Crystal; Space group; Theory; Result
Y3Ni2Zn; P4/mmm, No. 123; r2SCAN; "absorptive part of the interband relative permittivity at 0.5 eV 82; absorptive part of the interband relative permittivity at 0.75 eV 37; absorptive part of the interband relative permittivity at 1 eV 29; absorptive part of the interband relative permittivity at 1.25 eV 18; absorptive part of the interband relative permittivity at 1.5 eV 12; absorptive part of the interband relative permittivity at 2 eV 8.7"
MgZn5Al; Pnma, No. 62; r2SCAN; "magnitude of e²qQ/h at the Al site 5.13 MHz; highest-frequency Al NQR line 1.51 MHz"